First-principles data

Al3 C1 N5 Ti3 in #156 by DFT-PBEsol -> cell volume per atom 9.0 Å^3/atom
Cu2 In1 Ta1 in #123 by PET-OMat-S (machine-learned potential) -> lowest optical phonon frequency at Γ (imaginary shown as negative) 85.98 cm^-1
H16 Na2 O12 S1 in #2, (001) biaxial strain, ε = +2.25% by rVV10 -> m_e* 0.51 m_0
Dy1 O2 Rb1 in #166 by DFT-r2SCAN -> average Fermi velocity 0.565 10⁵ m/s, spin polarization P close to the Fermi level -100 %, highest spin magnetic moment among all atomic sites 4.812 Bohr magnetons
Ge2 Mg4 Pd1 Pt1 in #187 by PET-OMat-S (machine-learned potential) -> elastic constant C44 39.50 GPa, Poisson's ratio (Voigt–Reuss–Hill average) 0.274, speed of sound (longitudinal, polycrystalline) 4.744 km s⁻¹, transverse wave speed c_T in a polycrystalline solid 2.646 km s⁻¹, Debye temperature from elastic constants 334.0 K
S4 Se2 V1 Zr2 in #156, at 2 GPa by HSE06+D3(BJ) -> theoretical band gap E_g 0.00 eV
Mg2 Ni3 Pt3 in #47, keeping the Pt3Ni3Zn2 lattice by DFT-HSE06 -> theoretical band gap E_g 0.00 eV
Ni1 Ru2 W3 in #123 by HSE03 -> theoretical band gap E_g 0.00 eV
titanium orthosilicate in #216 by SCAN -> theoretical band gap E_g 4.68 eV
silver(I) tricyanomethanide in #46, (010) biaxial strain, ε = -0.8% by HSE06+D3(BJ) -> theoretical minimum direct band gap 4.641 eV
Ba2 Bi1 Br1 in #166, (0001) biaxial strain, ε = -2% by DFT-PBEsol -> cell volume per atom 41.0 Å^3/atom
CoPtBr6 in C2/m, spins alternating (001) planes by DFT (LDA) -> net magnetization 0.00 μB/atom
BaIrGeO6 in P312, +1% biaxial strain in the (0001) plane by DFT-r2SCAN -> net magnetization 0.33 μB/atom
Cr3 Ir1 in #223, (001) biaxial strain, ε = -1.5% by DFT-r2SCAN (remark: doubtful) -> strain along the (001) plane normal 1.350 %
Cd1 Hg1 Te2 in #186 by PBE0 -> theoretical minimum direct band gap 1.243 eV
Mg1 Pd3 in #59, at 12 GPa by LAK -> electronic density of states near the Fermi level (within about 0.2 eV) 0.560 states/eV per atom
iron diboride in #59 by rSCAN -> theoretical band gap E_g 0.00 eV
CrWP8 in C2 by DFT (LDA) -> theoretical band gap E_g 0.00 eV
ScAl2C6 in P6/mmm, on the lattice of ScAl2B6 by DFT (LDA) -> electronic density of states near the Fermi level (within about 0.2 eV) 0.381 states/eV per atom
Cu1 Ni3 Sn3 in #8 by MACE-MPA-0 (machine-learned potential) -> formation energy per atom -0.10 eV atom⁻¹
CrGeAl2 in I4/mmm, at 5 GPa by BEEF-vdW -> net magnetization 0.00 μB/atom
Ag5 As1 Ga1 in #123 by DFT-r2SCAN -> cell volume per atom 18.4 Å^3/atom
Hg2 Se3 Te2 Zn3 in #160 by DFT-PBEsol -> cell volume per atom 27.1 Å^3/atom
GaAlSb2 in Cm by DFT-PBEsol -> lattice parameter along the a axis 6.314 angstrom, lattice parameter b 5.366 angstrom, cell length c 6.195 angstrom, ρ_calc 6.186 g/cm^3, mean nearest-neighbour (NN) spacing 2.805 angstrom, interaxial angle β in the conventional cell 119.5 deg